Simulation summary

## InAsS (P21/m), Si at the As position, 1-in-8 replacement
vdW-DF results
remark: doubtful: it includes the strain energy of another functional's geometry
substitution energy: 0.5 eV

## La3Al2O7 (I4/mmm), In substituting for Al, 1 in 8
BEEF-vdW results
remark: doubtful: it includes the strain energy of another functional's geometry
substitution energy: 5.4 eV

## Al3GaP2Sb2 (Cm), Ge at the P position (next to 2 Al and 2 Ga), 1-in-12 replacement
DFT-PBEsol results
remark: doubtful
substitution energy: 1.2 eV

## thortveitite (Sc2Si2O7) (C2/m), As at the Si position, 1-in-8 replacement
hybrid DFT (HSE06) results
substitution energy: 7.3 eV

## Ir (I4/mmm), As substituting for Ir, 1 in 36
hybrid DFT (HSE06) results
substitution energy: 1.1 eV

## Zn2Si2P3As (C2), Se at the As position, 1-in-4 replacement
DFT (r2SCAN) results
substitution energy: 0.7 eV

## CuNiSr2Sb2 (P-6m2), Fe at the Ni position, 1-in-4 replacement
SevenNet-l3i5 (machine-learned potential) results
substitution energy: 0.9 eV

## RuTa3Se8 (Cm), I at the Se position (site 2 of 4), 1-in-16 replacement
OFR2 results
remark: doubtful: it includes the strain energy of another functional's geometry
substitution energy: 0.2 eV

## Ag3VS3Se (R3m), Cd substituting for Ag, 1 in 12
SevenNet-0 (machine-learned potential) results
substitution energy: -0.7 eV

## rhombohedral As2Te3, Pd at the Te position (3-fold site), 1-in-21 replacement
hybrid DFT (HSE06) results
remark: doubtful: it includes the strain energy of another functional's geometry
substitution energy: -0.1 eV

## SnCu3 (P63/mmc), Ta at the Cu position, 1-in-18 replacement
SCAN+rVV10 results
remark: doubtful: the cell isn't fully relaxed
substitution energy: 1.3 eV

## Al3Ag5Sr2 (C222), Cd at the Ag position (site 4 of 4), 1-in-15 replacement
mBEEF results
remark: doubtful: it includes the strain energy of another functional's geometry
substitution energy: 0.0 eV

## In3Ni2 (P-3m1), Cu at the Ni position, 1-in-12 replacement
DFT-PBEsol results
substitution energy: 0.4 eV

## Co2ZnO4 (I41/amd), Cd at the Co position, 1-in-8 replacement
DFT-PBEsol results
substitution energy: 1.9 eV

## Zn2SrP2 (I4/mmm), Al at the Zn position, 1-in-10 replacement
r2SCAN+SOC results
substitution energy: 0.3 eV

## 1T-TiTe2 (P-3m1), Se at the Te position, 1-in-18 replacement
rev-vdW-DF2 results
substitution energy: -0.6 eV

## chalcopyrite ZnGeP2 (I-42d), Au at the Ge position, 1-in-8 replacement
MS-B86bl results
remark: doubtful: it includes the strain energy of another functional's geometry
substitution energy: 2.0 eV

## IrCo6Ni5 (Cmmm), Pd substituting for Co (next to 4 Co, 2 Ir and 6 Ni), 1 in 18
SCAN+rVV10 results
remark: doubtful: it includes the strain energy of another functional's geometry
substitution energy: 0.3 eV

## Pt2TiMgSr (I-4m2), Cd at the Mg position, 1-in-5 replacement
PET-MAD-S 1.6 (machine-learned potential) results
substitution energy: 0.6 eV

## Ga5InP4As2 (Cm), Cd at the Ga position (site 4 of 5), 1-in-15 replacement
DFT (r2SCAN) results
substitution energy: 1.3 eV

## CaCu2O3 (Pmmn), Sb substituting for Cu, 1 in 16
hybrid DFT (HSE06) results
remark: doubtful: it includes the strain energy of another functional's geometry
substitution energy: -1.2 eV

## W, Pt substitutional, 1-in-32 replacement
DFT-PBEsol results
remark: doubtful
substitution energy: 0.9 eV

## karrooite (Ti2MgO5), Cu at the Mg position, 1-in-6 replacement
r2SCAN+rVV10 results
remark: doubtful: it includes the strain energy of another functional's geometry
substitution energy: 5.3 eV

## Ru2RhAl3 (P4/mmm), Mn substituting for Rh, 1 in 4
hybrid DFT (HSE06) results
substitution energy: 1.6 eV